Calculated properties

Q: What does hybrid DFT (HSE06) give for hexagonal LiBaBi [P6$_3$/mmc]?
A: The theoretical smallest direct gap is 1.152 eV.

Q: What does DFT-PBEsol give for monoclinic ZnSnPSb [Cc]?
A: The theoretical smallest direct gap is 0.203 eV.

Q: What does HISS give for the (100) face of orthorhombic Mg$_2$Cd$_3$S$_3$Se$_2$ [Imm2] (d$_{slab}$ = 8.3 Å)?
A: The theoretical smallest direct gap is 3.172 eV.

Q: What does HISS give for the (010) face of orthorhombic BeHgS$_2$ [Pmn2$_1$] (d$_{slab}$ = 7.6 Å)?
A: The theoretical smallest direct gap is 2.750 eV.